formula & symmetry & case & method & remark & result \\
\hline
amorphous SiO$_2$ surface model (OH coverage = 4.1 nm⁻²) & - & band of the Si-O stretch of O bonded to Hf and Si (mixed with the motion of the slab's own bonds; one mode per cell) at the reacting site after the step O-H* + HfCl4 → O-HfCl3* + HCl, in-plane cell area of 1.5 nm² & DFT (PBEsol) & such values missed their lab check in r2SCAN+rVV10; one small patch, and a learned potential made the glass; the product may have lower forms & harmonic vibrational wavenumber ν̃ 1061 1/cm \\
TiN(111), with a full layer of O in the places of the next N, and H on one O in three & - & band of the symmetric Ti-O stretch of OH bonded to three Ti (mixed with the Ti-O stretch of O bonded to three Ti; the higher in wavenumber of 2 such; 3 modes per cell), 0.9 nm² cell & rev-vdW-DF2 & such values missed their lab check in r2SCAN+rVV10; an idealized termination & intensity-weighted band center in the harmonic approximation 485 1/cm \\
amorphous InGaZnO$_4$ surface model (OH coverage = 6.9 nm⁻²) & - & band of the antisymmetric C-H stretch of CH3 bonded to Ga (4 modes per cell) at the reacting site before the step O-GaMe2* + H2O → O-GaMe(OH)* + CH4 (earlier: GaMe3 binds at O-H and loses Me as CH4), in-plane cell area of 1.2 nm² & rev-vdW-DF2 & such values missed their lab check in r2SCAN+rVV10; one small patch, and a learned potential made the glass & intensity-weighted band center in the harmonic approximation 3021 1/cm \\
($\bar{1}$11) facet of monoclinic HfO$_2$ hydroxylated to 2.3 terminal and 2.3 bridging OH sites per nm² & - & band of the bend of OH bonded to two Hf (the highest in wavenumber of 4 such; one mode per cell) at the reacting site after the step O-H* + RuCp2 → O-Ru(C5H5)* + CpH, in-plane cell area of 1.3 nm² & r²SCAN+rVV10 & such values missed their lab check in r2SCAN+rVV10; the product may have lower forms & harmonic vibrational wavenumber ν̃ 1046 1/cm; harmonic wavenumber after deuteration (H → D) 760 1/cm \\
hexagonal lanthanum oxide & No. 164 & defect pair of an Al dopant on a La site and a Si dopant on a La site, charge -1, C1 symmetry, local vibrational mode: the 3rd highest of 7, mainly a stretch of O-Si & DFT (r2SCAN) & its lab check passed, but had no case like this; the structure may be metastable in r2SCAN & ω$_{harm}$ 686 1/cm; harmonic wavenumber for ²⁸Si → ³⁰Si isotopic substitution at the Si atom of the defect 679 1/cm; harmonic vibrational frequency with ¹⁸O substituted for ¹⁶O at an O site 1.72 Å from the defect Si atom 665 1/cm \\
amorphous Si$_3$N$_4$ with surface NH$_2$ (4.3 nm⁻²) and NH (4.3 nm⁻²) & - & band of the N-H stretch of NH bonded to two Si (one mode per cell) at the reacting site before the step N-H* + Hf(NMe2)4 → N-Hf(NMe2)3* + HNMe2, in-plane cell area of 1.2 nm² & DFT (PBEsol) & such values missed their lab check in r2SCAN+rVV10; one small patch, and a learned potential made the glass & harmonic vibrational wavenumber ν̃ 3465 1/cm \\
AlN(10$\bar{1}$0) fully covered with Al–NH$_2$ and N–H groups (one adsorbate per top-layer Al or N) & - & band of the bend of NH bonded to three Al (the 3rd highest in wavenumber of 4 such; one mode per cell) at the reacting site after the step N-H* + HfCl4 → N-HfCl3* + HCl, in-plane cell area of 0.9 nm² & r²SCAN+rVV10 & noisy force constants; the product may have lower forms & harmonic vibrational wavenumber ν̃ 962 1/cm \\
clean Si(001)-2×1 & - & gain peak (mostly the Ge-H stretch of GeH3 bonded to Si; the higher in wavenumber of 2 such) in the infrared difference spectrum (after less before, reacting groups only, field normal to the surface, 20 cm-1 line width) of the step GeH4(g) → GeH3* + H* (at the two atoms of one dimer (bare Si and bare Sn)), 2.4 nm² cell & r²SCAN+rVV10 & the product may have lower forms & harmonic vibrational wavenumber ν̃ 2138 1/cm \\
amorphous Al2O3 with 7.2 OH per nm² & - & band of the bend of OH bonded to two Al (the highest in wavenumber of 4 such; one mode per cell) at the reacting site after the step O-H* + HfCl4 → O-HfCl3* + HCl, 1.1 nm² cell & r²SCAN+rVV10 & such values missed their lab check in r2SCAN+rVV10; one small patch, and a learned potential made the glass; other bonds also changed, which the equation doesn't show; the product may have lower forms & harmonic vibrational wavenumber ν̃ 1308 1/cm; harmonic wavenumber after deuteration (H → D) 963 1/cm \\
clean Ir(111) surface & - & band of the skeletal bend at C bonded to three C and Pt (mixed with the rock of CH2 bonded to C and Ir; the 3rd highest in wavenumber of 3 such; one mode per cell) at the reacting site after the step Pt(MeCp)Me3 → C9H15Pt* + H* (Pt(MeCp)Me3 dissociates at a C-H bond of the ring's methyl), in-plane cell area of 1.0 nm² & DFT (PBEsol) & such values missed their lab check in r2SCAN+rVV10; the product may have lower forms & harmonic vibrational wavenumber ν̃ 327 1/cm \\
MgO & Fm-3m & B on Mg's site next to Sc on Mg's site, charge +1, Cs symmetry, local vibrational mode: the 2nd highest of 3 & DFT (r2SCAN) & its lab check passed, but had no case like this & ω$_{harm}$ 775 1/cm; harmonic LVM frequency for ¹⁰B instead of ¹¹B at the defect B site 797 1/cm \\
Ru(0001), with a quarter layer of O in hcp hollows (2×2) & - & band of the rock of CH2 bonded to C and Zn (mixed with the rock of CH3 bonded to C; one mode per cell) at the reacting site after the step ZnEt2 → ZnEt* + Et*, 1.0 nm² cell & rev-vdW-DF2 & such values missed their lab check in r2SCAN+rVV10; the product may have lower forms & harmonic vibrational wavenumber ν̃ 610 1/cm \\